Calculations on substitutional hydrogen on an oxygen site, H_O, in amorphous indium tin zinc oxide (In:Sn:Zn = 1:1:1) (EF − E_CBM = 0, vs. ½O2 and ½H2) with DD-PBE0 (remark: a learned potential made the glass; not checked against measurements) yield a standard deviation over sites of the formation energy (charge +1) of 0.26 eV.
With HISS, we obtain for the V_O+H complex in a-InSnO with In:Sn = 5:1 (EF − E_CBM = 0, vs. ½O2 and ½H2) (remark: a learned potential made the glass; not checked against measurements; some of its traps are shallow in r2SCAN, and may ionise in a larger cell; at some sites another trap is over 1 eV lower) a standard deviation over sites of the formation energy (charge -1) of 0.88 eV.
Calculations on interstitial hydrogen in amorphous indium gallium tin oxide (In:Ga:Sn = 4:1:1) (EF = E_CBM, μ = ½E(H2)) with DD-PBE0 (remark: a learned potential made the glass; not checked against measurements) yield a standard deviation over sites of the formation energy (charge +1) of 0.25 eV and a standard deviation over sites of the formation energy (charge -1, counting only the hydride at -1) of 0.38 eV.
Calculations on hydrogen interstitial (H_i) in amorphous In-Nb oxide with In:Nb = 5:1 (EF = E_CBM, μ = ½E(H2)) with HSE06 (relaxed in HSE06) (remark: a learned potential made the glass; not checked against measurements; single trapped electrons weren't searched, and may be lower in hybrids; some of its traps are shallow in r2SCAN, and may ionise in a larger cell) yield a standard deviation over sites of the formation energy (charge -1) of 0.39 eV.
With HISS, we obtain for O vacancy in a-SnO2 (EF = E_CBM, μ = ½E(O2)) (remark: a learned potential made the glass; not checked against measurements) a standard deviation over sites of the formation energy (charge +2) of 0.63 eV.
Calculations on Cl_O in amorphous In-Zn oxide (In:Zn = 1:5) (EF − E_CBM = 0, vs. ½Cl2 and ½O2) with hybrid DFT (HSE06) (remark: a learned potential made the glass; not checked against measurements; some sites trap no further electrons) yield a standard deviation over sites of the formation energy (charge +1) of 0.33 eV.
With HISS, we obtain for hydrogen interstitial (H_i) in amorphous In-W oxide with In:W = 14:1 (EF = E_CBM, μ = ½E(H2)) (remark: a learned potential made the glass; not checked against measurements; single trapped electrons weren't searched, and may be lower in hybrids; some of its traps are shallow in r2SCAN, and may ionise in a larger cell) a standard deviation over sites of the formation energy (charge -1) of 0.38 eV.